Simulation summary

r²SCAN run on (20-1)-oriented Fe₂Ni₁₃O₁₆ surface in C2/m finished: surface energy σ = 1.06 J/m^2
r²SCAN run on (103)-oriented BeMg₂Te₄Zn surface in I-4 finished: surface energy σ = 0.47 J/m^2
r²SCAN run on (011)-oriented Mo₅RuV₆ surface in Immm finished: surface energy σ = 3.27 J/m^2
r²SCAN run on (10-11)-oriented CaLaO₂ surface in R-3m finished: surface energy σ = 0.99 J/m^2
r²SCAN run on SrY2PO2N3 in Fmm2, (001) surface (remark: may be polar) finished: surface energy σ = 1.65 J/m^2
r²SCAN run on (311)-oriented CeHf₂O₆ surface in Pbcn finished: surface energy σ = 1.22 J/m^2
r²SCAN run on (211)-oriented O₇Sr₈ surface in Fm-3m finished: surface energy σ = 1.02 J/m^2
r²SCAN run on (10-11)-oriented HgN₃Zr₄ surface in P6₃/mmc finished: surface energy σ = 1.86 J/m^2